First-principles data

Calculations on one F atom replacing one O atom in amorphous In-Ga-Zn oxide (In:Ga:Zn atomic ratio 1:2:1) (O site, d(Ga–O) = 1.82, 1.85, 2.09 Å in the defect-free cell) with HISS (remark: a learned potential made the glass; not checked against measurements; one site in one model) yield an O vacancy filling energy relative to ½F2 (q = 0 empty, q = +1 filled, E_F at the CBM, negative if exothermic) of -3.87 eV and an O vacancy filling energy relative to ½F2 (q = +2 empty, q = +1 filled, E_F at the CBM, negative if exothermic) of -5.75 eV.
Calculations on a freestanding [100]-oriented nanowire, 0.44 nm in diameter, of orthorhombic IrSi [No. 62] (6 atoms per unit cell, composition Ir3Si3) with r2SCAN meta-GGA (remark: partly reconstructed from the ideal cut; magnetic here, unlike the bulk, perhaps spuriously) yield an average relaxation-induced bond strain with respect to the ideal as-cut geometry of -1.7 % and a largest center-to-center distance between atoms across the nanowire of 4.2 Å.